Computed values

| Crystal | Space group | Case | Theory | Result |
|---|---|---|---|---|
| K2CdF2Br2 | P4/mmm | in the K2CdF2I2 lattice | r2SCAN+rVV10 | me* 0.50 m0 |
| CoCu | Pmm2 | -0.75% biaxial strain in the (001) plane | PBEsol | longest center-to-vertex distance in the Cu coordination polyhedron 2.579 angstrom; strain along the (001) plane normal 0.665 % |
| AuNiSe2 | Amm2 | - | PBEsol | longest center-to-vertex distance in the Se coordination polyhedron 2.574 angstrom |
| FeZnSSe | Cm | - | PBEsol | calculated band gap 0.0 eV |